Within DFT (r2SCAN), the (001) Hg₇PbCs₁₆I₈Br₂₄ surface (space group Cm, no. 8) is found to have a surface energy per unit area of 0.07 J m⁻².